At the PBE level, palladium replacing copper (Pd_Cu) in Ag1 Al6 Cu1 (space group #47) (1-in-4 replacement) shows a lattice parameter a of 2.841 Å, a b of 5.728 Å, a cell parameter along the c axis of 7.866 Å, a ⟨d_NN⟩ (dopant site, 12-fold coordination) of 2.778 Å and an atomic volume change ΔΩ/Ω_0 of 0.376 %.
At the PET-OMat-S (machine-learned potential) level, C1 Ta1 Ti1 (space group #156) shows a formation energy per atom of -0.64 eV atom⁻¹.